Q: What does r2SCAN give for MnFe6 [C2/m] (+1% uniaxial strain along [010]) (remark: not the ground state; doubtful: it relaxed to a cell whose proportions differ from the given one's by over 8%)?
A: The net spin moment is 2.89 Bohr magnetons per atom.

Task: estimate the r2SCAN result for MnPtS2 [R-3m] (spins ferromagnetic).
Answer: net spin moment 0.50 Bohr magnetons per atom

Task: estimate the PBEsol+SOC result for Y2MnCuSi4 [Amm2] (on the lattice of La2MnCuSi4).
Answer: net spin moment 0.23 Bohr magnetons per atom

Task: estimate the r2SCAN result for Co2Ru2NiAg [Amm2].
Answer: net spin moment 0.89 Bohr magnetons per atom